compound & symmetry & system & method & work function φ [eV] & lab value \\
\hline
HfNiCuSi$_{2}$ & #119 & (103) facet, Cu termination above Si & DFT (r2SCAN) & 4.4 & - \\
MgZn$_{3}$ & #166 & (10-11) facet, Mg termination above Zn & DFT (r2SCAN) & 4.0 & - \\
bcc Mo & - & (110) facet, Mo termination above Mo & DFT (r2SCAN) & 4.6 & work function = 4.83 eV (single crystal, (110) face, field emission Fowler-Nordheim slope) \\
Sc$_{6}$As$_{5}$Te & #12 & (10-1) facet, Sc termination above Sc$_{4}$As$_{5}$Te & DFT (r2SCAN) & 3.9 & - \\
Nd$_{10}$Au$_{3}$As$_{8}$O$_{10}$ & #87 & (213) facet, As termination above As and 5 O & DFT (r2SCAN) & 3.7 & - \\
Y4ScRh5 & P4/mmm & (100) surface, ending in Rh (out of 5 Rh) over Y4Sc & DFT (r2SCAN) & 3.5 & - \\
sulvanite-type Cu$_{3}$VTe$_{4}$ & - & (111) facet, 3 Cu termination above 4 Te & r²SCAN+rVV10 & 5.6 & - \\
BaPdSn$_{3}$ & #107 & (101) facet, half a plane of Ba termination above Sn and Pd & DFT (r2SCAN) & 2.8 & - \\
LaRhPd & #74 & (101) facet, Pd termination above La & DFT (r2SCAN) & 3.0 & - \\
Y$_{6}$P$_{2}$Se$_{3}$S & #12 & (100) facet, Y termination above SeS & DFT (r2SCAN) & 2.2 & - \\
YbCoC$_{2}$ & #38 & (011) facet, Co termination above C & DFT (r2SCAN) & 3.5 & - \\
V$_{3}$S$_{4}$ & #176 & (10-10) facet, S termination above S and VS & DFT (r2SCAN) & 5.4 & - \\
Sc$_{3}$NiC$_{4}$ & #71 & (001) facet, Sc termination above 2 C & DFT (r2SCAN) & 1.9 & - \\
La$_{2}$Zn$_{6}$Ge$_{3}$ & #189 & (11-21) facet, Zn termination above Ge & DFT (r2SCAN) & 4.2 & - \\
NbSiAs & #129 & (100) facet, NbSiAs termination above NbSiAs & DFT (r2SCAN) & 4.5 & - \\
Co2TaGa & Fm-3m & (100) surface, ending in TaGa over 2 Co & DFT (r2SCAN) & 4.2 & - \\
Cu$_{3}$Co(PO$_{4}$)$_{4}$ & #6 & (10-1) facet, 3 O termination above Cu & DFT (r2SCAN) & 8.0 & - \\
Cu$_{2}$TeS$_{3}$ & #9 & (110) facet, Te termination above S and Cu & DFT (r2SCAN) & 5.1 & - \\
Mg$_{2}$Ir$_{5}$GaB$_{2}$ & #127 & (210) facet, Mg termination above 2 Ir (out of Ir$_{3}$Ga) and Mg & DFT (r2SCAN) & 4.6 & - \\
SrIn & #43 & (111) facet, half a plane of In termination above Sr and In & DFT (r2SCAN) & 2.8 & - \\
Zr$_{3}$Zn$_{3}$N & #227 & (100) facet, 4 Zr termination above Zr & DFT (r2SCAN) & 3.5 & - \\
Zr2NiPdCu2In2 & P-4m2 & (101) surface, ending in half a plane of In over 2 Cu & DFT (r2SCAN) & 4.5 & - \\
half-Heusler MgPdSb & - & (100) facet, Pd termination above MgSb & DFT (r2SCAN) & 4.2 & - \\
Co$_{4}$N & #221 & (100) facet, Co$_{2}$N termination above 2 Co & DFT (r2SCAN) & 4.3 & - \\